Computed values

| Compound | Space group | System | Functional | Remark | ¹⁷O Fermi contact term [MHz] | A_dip(¹⁷O) (A∥ = A_iso + 2A_dip) [MHz] | ¹⁷O quadrupole coupling constant [MHz] | net spin within the atom's Voronoi cell [electrons] |
|---|---|---|---|---|---|---|---|---|
| alpha-quartz SiO2 | P3221 | C on O's site next to interstitial Cu, charge +1, spin 1, about C1 symmetry, nucleus: O with 2 Si at 1.61 to 1.62 Å, 2.7 Å from the atom with the most spin | DD-PBE0 on HSE06 geometries | the ground state is unsure | -12.0 | -2.28 | -5.19 | 0.032 |